{"compound": "CdMg4ZnO6", "space_group": "Cm", "method": "PBEsol", "CdZn₅O₆–CdMg₅O₆ mixing energy (Cm endmembers as reference) [meV atom⁻¹]": -2.258}